Computed values

LiCuPu2S5 [Cmc21] / r²SCAN / absolute local spin moment on Cu including SOC 0.23 μ_B / absolute local spin moment on Pu including SOC 4.28 μ_B / absolute local spin moment on S including SOC 0.10 μ_B
LaNi2SnP [P4/nmm, no. 129] / r²SCAN / calculated energy gap 0.00 eV
Ba3BiP [Pnma] / r2SCAN+rVV10 shifted to the HSE06 gap / zero-frequency electronic refractive index 2.85 / optical dielectric constant 8.13 / n at 589 nm 3.93 / Δn (long-wavelength limit) 0.103 / Δn(589 nm) 0.298 / E_onset (direct absorption, α = 1/μm) 1.45 eV
Ni9ZnSb2 [P4/mmm, no. 123] / r²SCAN / density of states at the Fermi energy including spin-orbit interaction 0.50 per eV per atom
ordered AgSe0.5S0.5 [Cm, no. 8] / r²SCAN (remark: elastically unstable) / C46 -12.9 GPa
K4CeDy3S8 [R-3m] / r2SCAN+rVV10 / electron density-of-states effective mass 0.83 m₀ / effective density of states at the conduction band edge at room temperature 1.9e+19 per cm³ / separation between the lowest conduction band and the next one of the same spin 0.00 eV / spin splitting between the conduction band edges 0.04 eV / density of states effective mass of holes 17 m₀ / effective density of states in the valence band at room temperature 1.7e+21 per cm³
AgBS2 [P21, no. 4] / r²SCAN / electron density-of-states effective mass 4.1 m₀ / effective density of states at the conduction band edge at room temperature 2.1e+20 per cm³ / energy separation to the next conduction band 0.45 eV / hole effective mass m_p* 1.8 m₀ / density of states effective mass of holes 3.5 m₀ / effective density of states in the valence band at room temperature 1.6e+20 per cm³
Sc5RuGa4 [P4/mmm] / r²SCAN / mean Sc Bader volume 11.7 Å^3 / mean Ru Bader volume 24.4 Å^3 / mean Ga Bader volume 24.8 Å^3
Pd8Te2Se [C2/m, no. 12] / r²SCAN / ε′(633 nm) -1.2 / ε″(633 nm) 18
Rb3K2AuSb2 [R-3m, no. 166] / r2SCAN+rVV10 / E(VB) − E(VB−1) 0.00 eV
CsEuHgTe3 [Cmcm], 151Eu Mössbauer spectrum / r2SCAN+rVV10 / europium isomer shift referenced to EuF3 -6.2 mm/s / nuclear quadrupole coupling constant of europium 3.22 mm/s / EFG tensor eigenvalue V_zz for Eu 2.56 ×10²¹ V/m² / electric field gradient asymmetry η at the europium nucleus 0.83
CaGa8 [I4/mmm, no. 139] / r²SCAN / volume per atom 19.1 Å³ per atom